DFT results

When HfNb$_2$CN$_2$ (space group P-3m1) is calculated with PET-OMat-S (machine-learned potential), the bulk modulus is 233 GPa.

We ran DFT-PBEsol on AuAl2 (space group P-3m1) and found that its bulk modulus is 102 GPa.

When rock-salt TiC (space group Fm-3m) is calculated with DFT-PBEsol, the bulk modulus is 267 GPa. In experiments on it, the bulk modulus is 241 GPa (single crystal, 298 K).

When YP (space group Fm-3m) is calculated with PET-OMat-S (machine-learned potential), the bulk modulus is 82 GPa.